First-principles data

| Formula | Space group | Method | Result |
|---|---|---|---|
| tetragonal Ba$_2$Pd$_4$Zn$_3$Sn | P$\bar{4}$m2 | r2SCAN | (ρλ)_max (worst transport axis) 44.2 ×10⁻¹⁶ Ω m² |
| monoclinic Ag$_5$Cl$_5$F$_2$ | C2/m | r2SCAN | average Bader charge of Ag 0.79 e; average Bader charge of Cl -0.49 e; average Bader charge of F -0.75 e |
| ScGe2 | I41/amd | r2SCAN | reflectance (λ = 450 nm) 53 %; reflectance (λ = 550 nm) 54 %; reflectance (λ = 633 nm) 60 %; reflectance (λ = 650 nm) 61 % |
| orthorhombic Eu$_3$TiO$_6$ | Cmc2$_1$ | HSE06 | calculated energy gap for one spin direction 5.53 eV |
| LaMoF6 | C2/m | r2SCAN+U | enthalpy of formation -3.57 eV atom⁻¹ |
| Zn2NpO2(PO4)2 | C2/m | r2SCAN shifted to the HSE06 gap | direct-transition absorption onset at α = 1 × 10⁴ cm⁻¹ 3.84 eV; calculated absorption onset energy minus bandgap 0.57 eV; direct-transition absorption onset at α = 10 × 10⁴ cm⁻¹ 4.25 eV; linear absorption coefficient (direct transitions, 589 nm) 0.00 per μm; ideal solar conversion efficiency of a 0.5 micron thick PV cell without phonon-assisted absorption 0.2 % |
| orthorhombic HfPdGa$_2$ | Cmcm | r2SCAN | Hf 5d projected DOS at the Fermi level (states/eV per Hf atom) 0.87; Pd 4d projected DOS at the Fermi level (states/eV per Pd atom) 0.28; Ga 4s projected DOS at the Fermi level (states/eV per Ga atom) 0.042; Ga 4p projected DOS at the Fermi level (states/eV per Ga atom) 0.19 |
| monoclinic Pd$_8$Bi$_3$Te | Cm | r2SCAN | electron occupation of the 5s subshell per tellurium atom 1.7; occupied Te 5s band center relative to the Fermi level -12.59 eV; electron occupation of the 5p subshell per tellurium atom 4.0; occupied Te 5p band center relative to the Fermi level -4.64 eV |
| CsPuSnSe3 | P21/m | r2SCAN+rVV10 | valence band edge splitting ΔE$_v$ between spin channels 0.62 eV; absolute difference between majority- and minority-spin CBM energies 0.11 eV |
| SrBi2O(BO3)2 | P63/m | r2SCAN+rVV10 | m$_e$* in the ab plane 2.6 m_0; electron effective mass along c 2.1 m_0 |
| Tl2SeI2Br4 | I4/m | r2SCAN+rVV10 | electron band mass 0.50 m_0 |
| hexagonal Ti$_2$Si | P6$_3$/mmc | r2SCAN | average Bader volume of Ti 11.6 Å3; average Bader volume of Si 21.7 Å3 |